DFT results

| Formula | Symmetry | Case | Method | Remark | Result |
|---|---|---|---|---|---|
| NiSi | Pnma | interstitial F | r2SCAN | a host atom left its site as it relaxed | relaxation volume (192-site supercell) 15.6 Å³; distance from the defect atom to the nearest Si atom 1.63 Å; Bader charge of the F defect atom -0.93 e |
| InGaZnO4 | P2/m | Li on Zn's site next to Sn on Ga's site, with its cations ordered, in its lowest form at each charge | HSEsol | the pair may not be bound; not checked against measurements | relaxation volume (charge +2, Fermi level at the valence band top) 12.1 Å³; relaxation volume (charge +2, Fermi level at the conduction band bottom) 19.4 Å³ |
| cubic C | Fd-3m, cubic | Ti_C center, in its lowest form at each charge | r2SCAN | - | relaxation volume (charge -1, Fermi level at the valence band top) 12.6 Å³; relaxation volume (charge -1, Fermi level at the conduction band bottom) 11.8 Å³; slope of the formation energy with tensile biaxial strain in the (001) plane (charge -1, Fermi level at the valence band top, minimum over orientations) -667 meV/%; slope of the formation energy with tensile biaxial strain in the (001) plane (charge -1, Fermi level at the valence band top, maximum over orientations) -567 meV/%; slope of the formation energy with tensile strain under uniaxial stress along [110] (charge -1, Fermi level at the valence band top, minimum over orientations) -329 meV/%; slope of the formation energy with tensile strain under uniaxial stress along [110] (charge -1, Fermi level at the valence band top, maximum over orientations) -280 meV/% |
| cubic HfC | Fm-3m, cubic | H_i center, most stable site, H next to 1 C | r2SCAN | rough, from a coarse k-mesh | relaxation volume 2.7 Å³ |